We ran RS-DDH on HfPb2SiO8 (I-4m2) and found that its theoretical energy gap is 2.59 eV.
When Cd6MgSe3Te4 (R3m) is calculated with HSEsol, the theoretical energy gap is 1.04 eV.
We ran MACE-MPA-0 (machine-learned potential) on CaLaPd (I4mm) and found that its average volume per atom is 30.0 Å³/atom.
When Mn3Fe5 (R32) is calculated with PET-OMat-S (machine-learned potential), the heat of formation is 0.09 eV/atom.
We ran r2SCAN on V3In (Pm-3n) (remark: doubtful: the cell is unstable against strain in DFT) and found that its second-order elastic constant C11 is 174.7 GPa, its second-order elastic constant C12 is 158.4 GPa and its second-order elastic constant C44 is -18.78 GPa.
When CsRb2KH4 (Cmmm) is calculated with HSEsol, the theoretical energy gap is 3.33 eV.
When ScNi4Cu (F-43m) is calculated with HISS, the theoretical energy gap is 0.00 eV.
When Ga3BN4 (P6_3mc) is calculated with PBEsol+D3(BJ), the theoretical energy gap is 2.51 eV.
When PbCd5S6 (R3) is calculated with r2SCAN, the average volume per atom is 26.7 Å³/atom.
When InGa2Al3N6 (P3m1) is calculated with HSE06, the theoretical direct gap E_g,dir is 2.610 eV.
We ran PET-OMat-S (machine-learned potential) on Mg2HgBN3 (P6_3/mmc) (remark: without LO-TO splitting) and found that its maximum zone-center phonon frequency (no LO-TO splitting) is 1761 1/cm.
We ran HSE06 on PdNi3Si4 (Amm2) ((100)-plane biaxial strain: -2%) and found that its density of states within about 0.2 eV of the Fermi energy is 0.204 states/eV per atom.
We ran BEEF-vdW on L12 Pt3Pd (constrained to the Pt3Ag lattice) and found that its density of states within about 0.2 eV of the Fermi energy is 2.027 states/eV per atom, its Drude plasma energy ħω_p averaged over directions is 6.892 eV and its ρ × λ (directional average) is 4.643 10⁻¹⁶ Ω m².
When Sc4Cu4O4SSe3 (P4mm) is calculated with PBEsol (remark: doubtful), the lattice thermal conductivity in the c direction at room temperature is 0.680 W m-1 K-1.
We ran HSE06 on Ti4N (Pm-3m) (constrained to the Zr4N lattice) (remark: doubtful: the cells may be in different spin or electronic states, so their differences needn't come from the stated change) and found that its density of states within about 0.2 eV of the Fermi energy is 0.574 states/eV per atom.
We ran PET-OMat-S (machine-learned potential) on PdAuIn2 (P-3m1) and found that its heat of formation is -0.36 eV/atom.
We ran r²SCAN+D3(BJ) on YAl3O6 (R3) (+2.25% uniaxial strain along [0001]) and found that its lowest optical phonon frequency at Γ (imaginary shown as negative) is 169.4 1/cm, its orientationally averaged electronic relative permittivity ε_r,∞ is 3.469, its direction-averaged n(0) is 1.863 and its linear birefringence (e-ray index minus o-ray index) is -0.029.
When Y3Au2Ga (P4/mmm) (uniaxial strain ε = -0.75% along [100]) is calculated with LDA, the average volume per atom is 21.6 Å³/atom.
When MgLaCuP2 (P3m1) is calculated with r²SCAN+SOC, the average volume per atom is 20.6 Å³/atom.
We ran r2SCAN on Rb2Li2SnO4 (C2/m) and found that its average volume per atom is 13.6 Å³/atom.
When 6H-zinc sulphide (P6_3mc) (external pressure of 1.5 GPa) is calculated with PBEsol, the lowest optical phonon frequency at Γ (imaginary shown as negative) is 41.53 1/cm, the orientationally averaged electronic relative permittivity ε_r,∞ is 6.075, the direction-averaged n(0) is 2.465 and the linear birefringence (e-ray index minus o-ray index) is 0.010. Measurements on ZnS (cubic, F-43m) at ambient pressure find a refractive index of 2.35 (at 633 nm, bulk, mean index). Measurements on ZnS (wurtzite, P63mc) at ambient pressure find a size of the birefringence of 0.004 (single crystal, at 1400 nm). Measurements on ZnS (zincblende, F-43m) at ambient pressure find an electronic permittivity of 5.35.
We ran DD-r²SCANH on Li2HgSnSeTe3 (Cm) (+2.4% uniaxial deformation along [010], cell otherwise fixed) and found that its theoretical energy gap is 1.32 eV.
We ran PET-MAD-S 1.6 (machine-learned potential) on Li5CuO2Te (P4/mmm) and found that its compression modulus is 46 GPa.
When Zr2Ta2CN (P2/m) is calculated with SG4, the density of states within about 0.2 eV of the Fermi energy is 0.562 states/eV per atom.
We ran HSE06 on scandium tantalate (Cmc2_1) (remark: without LO-TO splitting) and found that its maximum zone-center phonon frequency (no LO-TO splitting) is 988 1/cm.
When Ti4ZnInO2 (P-6m2) ((10-10) biaxial strain, ε_∥ = +2.4%, ε_⊥ = 0) is calculated with PBEsol+DMFT, the largest long-lived d-shell local moment in the paramagnetic state is 0.265 Bohr magnetons, the largest instantaneous d-shell magnetic moment is 1.650 Bohr magnetons and the quasiparticle mass enhancement factor m*/m_b is 1.313.
When HfCoGe2 (P4/nmm) is calculated with r2SCAN, the heat of formation is -0.44 eV/atom.
When Ca2Mg2Si3Ge3 (Pm) is calculated with r2SCAN, the crystal density is 3.099 g/cm^3, the average nearest-neighbor distance ⟨d_NN⟩ is 2.561 Å, the lattice constant a is 6.747 Å, the b-axis length is 4.185 Å, the c is 8.177 Å and the ∠(a, c) of the conventional cell is 90.28 °.
We ran HSE06 on ordered ZnS0.25Te0.75 (Pmm2) and found that its theoretical energy gap is 1.90 eV.
When RuCuAl (Fmmm) is calculated with optPBE-vdW, the average volume per atom is 13.9 Å³/atom.
When NaSrScF6 (P312) is calculated with HSE06, the average volume per atom is 15.7 Å³/atom.
We ran rVV10 on Hf3S5Se (R3) and found that its compression modulus is 38 GPa.